Simulation summary

| crystal | space group | functional | result |
|---|---|---|---|
| Tl2TiW3O12 | C2 | r²SCAN+SOC | hole-band spin splitting 2 meV; spin-splitting energy ΔE (CB) 140 meV |
| K(H2)(SH) | Pmc21 | r²SCAN+SOC | hole-band spin splitting 0.00 meV; spin-splitting energy ΔE (CB) 0.00 meV |
| Rb4Be3O5 | C2/c | r²SCAN+SOC | hole-band spin splitting 0.00 meV; valence-band spin-splitting coefficient α 0.00 eV Å; spin-splitting energy ΔE (CB) 0.00 meV; spin-splitting parameter α of the conduction band 0.00 eV Å |
| NaTiVO5 | C2/c | r²SCAN+SOC | hole-band spin splitting 0.00 meV; valence-band spin-splitting coefficient α 0.00 eV Å; spin-splitting energy ΔE (CB) 0.00 meV; spin-splitting parameter α of the conduction band 0.00 eV Å |